According to r2SCAN, NiPd3Zn in P4/nmm has a signed distance to the hull of all other phases (positive above) of 28 meV/atom.
According to PBEsol, Heusler Ru2TiAl in Fm-3m has an ω_log of 22.0 meV, a λL (clean limit) of 49 nm, an intrinsic coherence length ξ0 of 215 nm, a superconducting gap anisotropy on the Fermi surface of 65 % and a λ⟨ω²⟩ of 294 meV².
At the r2SCAN level, Eu2GaSi3 in P-3m1 shows a maximum on-site magnetic moment of 6.76 μB, a μ_0M_s of 0.00 T, an abs(P(EF)) of 1 % and a magnetic energy difference ΔE = E_other − EFM (lowest-energy other order) of -23 meV per magnetic atom.
At the r2SCAN level, NaLu2CuS4 in C2/m shows a total magnetic moment per atom of 0.00 μB per atom.
At the r2SCAN level, ordered Ta0.5Nb0.5Cr2 in F-43m shows a volume of 13.7 A^3/atom.
According to r²SCAN+U+rVV10, NiCoO2 in P4/mmm has a maximum on-site magnetic moment of 2.58 μB, a μ_0M_s of 0.00 T and a magnetic energy difference ΔE = E_other − EFM (lowest-energy other order) of -91 meV per magnetic atom.
According to r²SCAN+U, CoMn3O4 in Pm (remark: the magnetic order is undecided) has a total magnetic moment per atom of 0.25 μB per atom.
According to r2SCAN, BaAgIn in P-6m2 has a volume of 32.2 A^3/atom.
At the r²SCAN+rVV10 level, CdIn2Se4 in I-42m shows a volumetric mass density of 5.50 g/cm^3, a signed distance to the hull of all other phases (positive above) of -23 meV/atom and a cohesive energy Ec of 3.20 eV/atom. Measurements on CdIn2Se4 (P-42m) find a density of 5.54 g/cm³ (direct experimental density, not x-ray).
At the r²SCAN+rVV10 level, Ba2SnBr6 in P-3m1 shows a total magnetic moment per atom of 0.00 μB per atom.
At the r2SCAN level, MoCrB4 in R-3m (non-spin-polarized) shows an E_form of -0.33 eV/atom.
At the r²SCAN+U level, Cs2MnO3 in I212121 shows a volume of 19.5 A^3/atom.
According to PBE, Cs4CdNi3F12 in R-3m has an E_form of -2.24 eV/atom.
According to PBE, sodium bifluoride in I-42d has an E_form of -2.19 eV/atom. In the lab, NaHF2 (R-3m) shows a formation enthalpy of -216.6 kcal/mol (298 K).
At the r²SCAN+rVV10 level, Rb2NaLiTe2 in P4/nmm shows a total magnetic moment per atom of 0.00 μB per atom.
According to r²SCANh, LiSrP in P-6m2 has a theoretical minimum direct band gap of 1.96 eV, a volumetric mass density of 3.10 g/cm^3 and a signed distance to the hull of all other phases (positive above) of 91 meV/atom.
According to r²SCAN+U, Ra2BiCoO6 in C2/m has a volume of 15.4 A^3/atom.
According to r²SCAN+rVV10, TaOCl3 in P42/mnm has a volumetric mass density of 4.46 g/cm^3, a signed distance to the hull of all other phases (positive above) of -15 meV/atom and a cohesive energy Ec of 5.11 eV/atom.
At the r²SCAN+U level, CrZrF6 in P-1 shows a volumetric mass density of 3.35 g/cm^3 and a signed distance to the hull of all other phases (positive above) of 35 meV/atom.
According to r²SCAN+rVV10, hafnium nitride iodide in Pmmn has a total magnetic moment per atom of 0.00 μB per atom.
At the r²SCAN+rVV10 level, Ca3Al2P4 in C2/c shows a volumetric mass density of 2.49 g/cm^3, a signed distance to the hull of all other phases (positive above) of -35 meV/atom and a cohesive energy Ec of 4.34 eV/atom. In the lab, Ca3Al2P4 (C2/c) shows a density of 2.474 g/cm³ (monoclinic, 200 K, calculated from X-ray cell).
According to a fit to the RPA's screening (on r²SCAN's bands), Ga2SeS in P63mc has an inverse screening length of 1.22 Å⁻¹.
At the r2SCAN level, Tl2InBr3 in Cmcm shows an ε_elec from r2SCAN of 5.92.
At the r2SCAN level, Rb2IrN2 in P-3m1 shows an E_form of -0.10 eV/atom.
At the r²SCAN+rVV10 level, B2 NiGa in Pm-3m shows a volumetric mass density of 9.04 g/cm^3, a signed distance to the hull of all other phases (positive above) of 31 meV/atom, a cohesive energy Ec of 4.35 eV/atom and a DOS(EF) of 0.40 per eV per atom.
According to r²SCAN+rVV10, RbSn3As3 in Pnma has an E_form of -0.33 eV/atom.
At the r2SCAN level, MgZr2Co2Si3 in Cmcm shows a maximum on-site magnetic moment of 0.93 μB, a μ_0M_s of 0.00 T, an abs(P(EF)) of 0.0 % and a magnetic energy difference ΔE = E_other − EFM (lowest-energy other order) of -17 meV per magnetic atom.
At the r2SCAN level, Co8N in Fm-3m shows an E_form of 0.08 eV/atom.
According to r2SCAN, dolerophanite (copper oxysulfate) has an E_form of -1.09 eV/atom. Measurements on it find a formation enthalpy of -223.8 kcal/mol (single crystal, 298 K).
At the r2SCAN level, Zr2BeSiS in P-6m2 shows an E_form of -1.18 eV/atom.
At the r2SCAN level, Fe3NiBeSi3 in R3 shows a modulus of rigidity (G) of 122.2 GPa and a Young's modulus E of 305 GPa.
At the HSE06 level, iron silicon sulfide in Fd-3m shows a theoretical minimum direct band gap of 1.96 eV. Experimentally, Fe2SiS4 (Pnma) has a band gap of 1.54 eV (direct).